{"formula": "Mg2Cd15Al2Si6O32", "sg": "P-1", "xc": "r²SCAN", "mass density [g/cm^3]": 5.52, "energy relative to competing phases [meV/atom]": 42, "cohesive energy [eV atom⁻¹]": 4.68}
{"formula": "PtMg₇Ca₂₄O₃₂", "sg": "Fmmm", "xc": "PBE0", "mass density [g/cm^3]": 3.73, "energy relative to competing phases [meV/atom]": 102}